NbBeSi (niobium beryllium silicide) (space group Pnma) was studied in DFT-r2SCAN, where its average Bader volume of Nb equals 14.3 Å^3, its average Bader volume of Be equals 3.1 Å^3 and its average Bader volume of Si equals 20.4 Å^3.

Nb2WAu (space group Cmmm) was studied in DFT-r2SCAN, where its average Bader volume of Nb equals 15.2 Å^3, its average Bader volume of W equals 18.5 Å^3 and its average Bader volume of Au equals 19.7 Å^3.

Within r2SCAN+rVV10, AuI (aurous iodide) (space group P4₂/ncm) is found to have an average Bader volume of Au of 24.1 Å^3 and an average Bader volume of I of 39.7 Å^3.

Within r2SCAN+U, Rb₂NaUCl₆ (rubidium sodium uranium chloride) (space group P2₁/c) is found to have an average Bader volume of Rb of 29.3 Å^3, an average Bader volume of Na of 9.3 Å^3, an average Bader volume of U of 21.5 Å^3 and an average Bader volume of Cl of 36.8 Å^3.